First-principles data

cubic SnZnAc2 [Fm-3m], (001) biaxial strain, ε = -0.5% by rSCAN => near-Fermi-level density of states (DOS, window half-width ≈ 0.2 eV) 0.788 states/eV per atom, mean magnitude of the group velocity on the Fermi surface 3.985 10⁵ m/s
hexagonal Mo2Zr2C3Si [P63mc], -3% [0001] uniaxial strain, lateral dimensions fixed by GGA-PBEsol => near-Fermi-level density of states (DOS, window half-width ≈ 0.4 eV) 0.345 states/eV per atom, E_strained − E_unstrained 14.22 meV atom⁻¹, applied uniaxial stress (σ > 0 for tension) -12.23 GPa
GeSi7 [I-42m], -1.5% biaxial strain in the (001) plane by SevenNet-0 (machine-learned potential) => V/N 20.4 Å³/atom
NaAu5 [P6/mmm] by GGA-PBEsol => crystal density 13.97 g/cc, average nearest-neighbor distance 2.838 angstrom, a-axis lattice constant 5.533 angstrom, average of the 18 shortest interatomic distances from the Na site 3.446 angstrom
orthorhombic PtIrCoRuSi8 [Pmm2], (001) biaxial strain, ε = -1.2% by r²SCAN => near-Fermi-level density of states (DOS, window half-width ≈ 0.4 eV) 0.318 states/eV per atom, E_strained − E_unstrained 2.533 meV atom⁻¹, average in-plane stress (tensile positive) -1.515 GPa
TaNb2WRu2 [P4mm] by GGA-PBEsol => V/N 15.8 Å³/atom
monoclinic ordered GeS0.25Se0.25Te0.5 [C2/m] by GGA-PBE => V/N 24.1 Å³/atom
trigonal AlGaInP3 [P3m1] by r²SCAN => bulk modulus B0 82 GPa